Calculated properties

diamond cubic Si in Fd3̄m, tin–vacancy defect pair (Sn_Si–V_Si), μ_tot(q = +1) = 1 μB, μ_tot(q = 0) = 2 μB
functional: HSE06
remark: it has rearranged away from the named sites; the spin is unsure; such energies were too low in their lab check
vertical PL energy, conduction band electron captured by the defect at q = +1: 0.90 eV
vertical optical ionization energy, electron to the conduction band, initial charge state 0: 0.97 eV
photon energy of vertical emission on hole capture at charge 0, if radiative: 0.17 eV
optical ionization energy (vertical) for hole detrapping from charge +1: 0.24 eV

Ni(CH₃CH(CH₃)NC(CH₂)NCH(CH₃)CH₃)/NiSi₂(111) (Si-terminated)
functional: rev-vdW-DF2
remark: this method missed its lab check
formation energy ΔE_f with respect to solid nickel and gaseous CH₄, NH₃ and H₂: 5.66 eV

the gas-phase dissociation Ir(NMe2)⁺ → Ir⁺ + NMe2
functional: ωB97M-V//ωB97X-D3(BJ)
remark: not checked against measurements; a ground state's spin is unsure
energy change on dissociation at 0 K: 4.32 eV

splitting of adsorbed HCN into adsorbed CH and one nitrogen adatom on the silicon-terminated (101̄1) plane of hexagonal MoSi₂
functional: harmonic transition-state theory on r²SCAN+rVV10//rev-vdW-DF2
remark: the same calculation in rev-vdW-DF2 missed its lab check on barriers; a much lower path may exist
log10 of the forward rate constant in s⁻¹ at 200 °C: -6.3
log10 of the forward rate constant in s⁻¹ at 300 °C: -2.8
log10 of the forward rate constant in s⁻¹ at 400 °C: -0.3
log10 of the backward rate constant in site⁻¹ s⁻¹ at 300 °C and unit coverages: -2.0
log10 of the probability of reaction per surface impingement from the gas at 300 °C: -1.0

Br loss from SiBrCl* to give SiCl* and Br* on Si-terminated C49-TiSi₂(021) (a axis shortest, b axis longest)
functional: optB88-vdW//rev-vdW-DF2
remark: not checked against measurements
reaction energy with each species adsorbed separately: -0.67 eV

gas-phase silylation Rh(C2H4)2Cp + SiH4 → Rh(C2H4)2(SiH3) + CpH
functional: ωB97M-V//ωB97X-D3(BJ)
remark: not checked against measurements; a lower saddle may exist
enthalpy of the singlet transition state for step 1 of 2 relative to the separated reactants at 298 K: 137.3 kJ/mol

non-crystalline La₂Si₂O₇, reaction La-O + H2O → La-OH + H-O of one molecule with one La-O bond, for one 2.16 Å La–O bond chosen for its low-energy transition state, attacked La coordinated by 6 O, leaving O by 3 La, La–O–La angles 127° and 138° to that bond
functional: rev-vdW-DF2 on r²SCAN+rVV10 geometries
remark: barely checked against measurements; a learned potential made the glass; other bonds change too; probably about 0.2 eV too low, to judge by coupled cluster on molecules; the search is unsure in glasses with a metal; the attacked bond doesn't fully break; a higher saddle may lie on the way
barrier height from the molecule's lowest-energy configuration adjacent to the bond: 0.59 eV

AlCl2F adsorbed on Al-terminated Al3Ta(110)
functional: rev-vdW-DF2
shortest Al-Ta distance (adsorbate Al, surface Ta): 2.73 angstrom
minimum Al-Al bond length between adsorbate and surface: 2.80 angstrom
shortest Cl-Al distance (adsorbate Cl, surface Al): 2.45 angstrom
shortest F-Al distance (adsorbate F, surface Al): 1.89 angstrom
maximum Al-Cl bond length within the adsorbate: 2.30 angstrom
Al–F bond distance in the adsorbate: 1.85 angstrom

RhBr₂⁺ + Br + 2e⁻ channel in electron ionization of gaseous RhBr₃
functional: ωB97M-V//ωB97X-D3(BJ)
remark: not checked against measurements; a ground state's spin is unsure
thermochemical threshold at 0 K: 11.25 eV

C₂H₅ adsorbed on Al/Co-terminated CoAl(110), surface cell area 0.91 nm²
functional: optB88-vdW//rev-vdW-DF2
remark: not checked against measurements
adsorbate formation energy averaged over the layer, 1.1 nm⁻², with chemical potentials set by CH₄(g) and H₂(g): 1.01 eV
adsorbate formation energy averaged over the layer, 2.2 nm⁻², with chemical potentials set by CH₄(g) and H₂(g): 1.00 eV
adsorbate formation energy averaged over the layer, 3.3 nm⁻², with chemical potentials set by CH₄(g) and H₂(g): 1.03 eV
adsorbate formation energy averaged over the layer, 4.4 nm⁻², with chemical potentials set by CH₄(g) and H₂(g): 1.03 eV
adsorbate formation energy averaged over the layer, 5.5 nm⁻², with chemical potentials set by CH₄(g) and H₂(g): 1.15 eV
adsorbate formation energy averaged over the layer, 6.6 nm⁻², with chemical potentials set by CH₄(g) and H₂(g): 1.23 eV

BiPtTe (bismuth platinum telluride) in P2₁3, r2SCAN lattice parameters and atomic positions
functional: HSE06 + Boltzmann transport with a constant mean free path
remark: the same calculation in r2SCAN missed its lab check; without dispersion, so weakly bound layers or chains may lie too far apart; the mean Hall coefficient's sign depends on the scattering that is assumed
ordinary Hall effect (OHE) coefficient at 295 K (weak field, negative for electrons): 0.218 ×10⁻¹⁰ m³/C

aqueous equilibrium [In(H2O)6]³⁺ + C6H6NO6³⁻ ⇌ [In(C6H6NO6)(H2O)3] + 3 H2O, ligand, in any protonation state: nitrilotriacetate
functional: PBE0-D3(BJ)/SMD//B3LYP-D4 with no outer waters
remark: the same calculation in ωB97M-V/SMD missed its lab check; the method's mean absolute error on like measurements is 8.8 log units
lg K for complex formation at 25 °C: 43.6

a-Ta₂O₅ slab with 4.7 surface OH per nm², reaction [C2H5O]* + MoO2Cl2 → Cl* + [C2H5O]MoO2Cl at a full inhibitor layer of ethanol (bound by EtOH + OH* → C2H5O* + H2O; 4.7 per nm²), 1.27 nm² supercell, gas pressure 10 Pa
functional: transition-state theory on r²SCAN+rVV10
remark: not checked against measurements; from a constrained structure, not a true saddle; one patch of a glass that a learned potential made; the adsorbed product is only the whole precursor, with a bridging ligand; the products lie above the transition state; the slab has a lower form; with estimated vibrations
log10(net TOF / s⁻¹) at 250 °C, without competing reactions: 3.5
log10(net TOF / s⁻¹) at 400 °C, without competing reactions: 2.5
log10(net TOF / s⁻¹) at 550 °C, without competing reactions: 1.7

amorphous Al2O3 between Mo(110) electrodes with 6.2 more O per nm², Mo atom (bonded to 2 O at 2.19 to 2.20 Å and 7 Mo at 2.54 to 3.10 Å; in the electrode's outer plane) in a stack
functional: r²SCAN ΔSCF
remark: atoms' shifts narrowly missed their lab check; one small model of the interface; the stack has a lower, rebuilt form
Mo 3d5/2 binding energy relative to the Fermi level, calibrated to one measured line: 228.09 eV
Mo 3d binding energy shift relative to the average peak position in the electrode interior: 0.03 eV

gas-phase dissociation HfF(NMe2)2⁺ → HfF(NMe2) + NMe2⁺
functional: ωB97M-V//ωB97X-D3(BJ)
remark: not checked against measurements; a ground state's spin is unsure; the ion is taken intact, though it has a lower isomer
energy change on dissociation at 0 K: 6.58 eV

reaction Ir(MeCp)* → Ir* + (MeCp)* on Ir(211)
functional: rev-vdW-DF2
remark: this method missed its lab check; DFT didn't follow the whole path; the saddle is mainly another motion than the bond's breaking
activation energy from the adsorbed reactant: 1.41 eV

R-stacked bilayer MoS₂ sliding from the AbA BcB to the AbA CaC configuration, ε_biaxial = +4%, registry given bottom first, anions in caps
functional: r²SCAN+rVV10
remark: not checked against measurements
shear domain wall energy (Frenkel-Kontorova model): 0.857 eV/nm
tensile domain-wall energy per unit length in the FK model: 1.406 eV/nm
width of a tensile stacking boundary according to the Frenkel-Kontorova model: 5.85 nm

gaseous Sn(CF3)4
functional: PBE0-D3(BJ)
μ: 0.00 D
HOMO level: -9.64 eV
calculated HOMO/LUMO gap, ΔE_H-L: 8.20 eV
zero-point correction: 142.8 kJ/mol
standard absolute molar entropy, 298 K: 591 J/(mol K)
harmonic frequency of the mode with the highest IR intensity: 1169 cm^-1

NH₃ adsorbed on an amorphous Al₂O₃ surface carrying 7.2 F per nm², undissociated, 0.90 molecules/nm²
functional: r²SCAN+rVV10
remark: one small patch, and a learned potential made the glass; the surface is metastable, as it has a lower form; a bond of the surface opens
net Bader charge of the adsorbate: 0.05 e
vacuum level shift upon adsorption: -0.76 eV

the reaction C2H5* + O* → CH3CH* + OH* on Ru(0001)
functional: r²SCAN+rVV10//rev-vdW-DF2
remark: the same calculation in rev-vdW-DF2 missed its lab check
activation energy relative to the separately adsorbed reactants: 1.45 eV

rutile TiO2 with 1 Sn for Ti in 8 formula units, (110) film clamped to the lattice of IrO2, space group P1, the ideal rutile cell's axes a ≤ b, single domain at 0 K and fixed strain
functional: r²SCAN+rVV10 with PBEsol's Born charges and ε∞
remark: this method missed its lab check; seems to include a switch that may be irreversible; the cell is polar, so this may be a frozen ferroelectric's response; undoped rutile TiO2 comes out much too soft
out-of-plane ε_r between E = −1 and +1 MV/cm: 293
induced OOP polarization at 1 MV/cm (dielectrically stiffer sense): 20.39 μC/cm2
dielectric energy storage density under 1 MV/cm perpendicular to the film for the stiffer field sign: 11.06 J/cm³

product-side complex on the gas-phase ligand-exchange pathway from WOCl₄ + AlH₃ to WH(O)Cl₃ + AlH₂Cl, singlet spin state
functional: ωB97M-V//ωB97X-D3(BJ)
remark: not checked against measurements
relative enthalpy at 298 K (vs. separated reactants): -176.7 kJ/mol

one Na atom on free-standing monolayer 1H-MoS₂ with one S vacancy in the top face, under 2% biaxial tensile strain, adatom arriving from the upper side, at its relaxed position
functional: r²SCAN+rVV10
remark: this method missed its lab check
height relative to the layer mid-plane (negative below): 2.74 angstrom

ordinary Si-Si bond close to the interface of SiO₂ with Si₀.₅Ge₀.₅(001) coherently strained to Si, 1.6 Å into the Si0.5Ge0.5 from interface 1, total charge +1, reaction: Si-H-Si → Si-Si + H on a nearby anion
functional: r²SCAN
remark: one path at one site in one model; the products have a lower arrangement; only H's modes are counted; not checked against measurements
ZPE correction to E_a,fwd with ordinary hydrogen (protium): -0.084 eV
zero-point energy contribution to the forward reaction barrier for deuterium: -0.059 eV
ZPVE correction to the reverse reaction barrier with H: -0.176 eV
ZPE(transition state) − ZPE(final state) for deuterium: -0.124 eV
zero-point vibrational energy (ZPVE) correction to the energy of reaction, with H: 0.091 eV
ZPE correction to ΔE_rxn with D in place of H: 0.065 eV